DFT results

bare Pd(111), Cl atom (bonded to Hf) of intact adsorbed HfCl4, coverage 0.95 per nm² / r²SCAN ΔSCF on r²SCAN+rVV10 geometries (remark: not checked against measurements) / Cl 2p3/2 BE shift, initial-state part (adsorbate-free surface WF added, reference: Cl bonded to Hf in gas-phase HfCl₄): -1.05 eV
dimerized Si(100) (2×1) fully covered by NH₂/H pairs, one per dimer, with the NH₂ groups in line along one side of the row, Cl atom (bonded to 3 F, and to N of the surface) of intact adsorbed ClF3, coverage 0.85 per nm² / r²SCAN ΔSCF on r²SCAN+rVV10 geometries (remark: not checked against measurements; at best metastable, as a reacted form is lower) / Cl 2p3/2 binding-energy shift excluding final-state relaxation, relative to Cl coordinated to 3 F in gaseous ClF₃: -2.30 eV
pristine Mo(110), Cl atom (bonded to W) of intact adsorbed WOCl4, coverage 0.89 per nm² / r²SCAN ΔSCF on r²SCAN+rVV10 geometries (remark: not checked against measurements; partly dissociated, with a bond stretched by over 18%; at best metastable, as a reacted form is lower) / Cl 2p3/2 BE shift, initial-state part (adsorbate-free surface WF added, reference: Cl bonded to W in gas-phase WOCl₄): -1.70 eV